compound, symmetry, system, functional, remark, result
polar orthorhombic hafnium oxide, "Pca2_1, No. 29", "point defect In_Hf, net spin 0 μB at charge -1 and 1 μB at charge -2", hybrid DFT (HSE06), one charge is never the lowest (negative U); such energies were too low in their lab check, optical ionization energy (vertical) for electron detrapping from charge -2 1.27 eV; vertical emission energy for radiative hole capture at charge state -2 4.82 eV
"a rearranged form of α-cristobalite SiO2(101) with NH2, after replacing 2.5 NH2 per nm² by F", -, 1.63 nm² cell, r2SCAN+rVV10, "the surface is metastable, as it has a lower form", "mean net atomic charge (Bader) before modification, surface Si that gains 1 added F neighbours 3.33 e; q_Si from Bader analysis, averaged over surface Si with 1 bonded added F, after modification 3.37 e; starting mean length of the surviving Si–O back bonds at surface Si to which 1 added F will be bonded 1.622 angstrom; mean interatomic distance along intact Si–O back bonds in the modified surface, for surface Si binding 1 added F 1.608 angstrom"